DFT results

We ran PET-OMat-S (machine-learned potential) on a neutral Be vacancy in BeCu2Cl4 (I-42m) (35-atom cell, from the pure elements) and found that its formation energy is 2.7 eV.